Computed values

| crystal | case | method | remark | classical (Franck-Condon) emission energy for radiative hole capture at charge 0 [eV] |
|---|---|---|---|---|
| monoclinic HfO2 | copper interstitial (Cu_i), total spin moment of 0 μB in the +1 charge state and 1 μB in the 0 charge state | HISS | one charge is never the lowest (negative U); the host also self-traps holes; such values missed their lab check | 4.40 |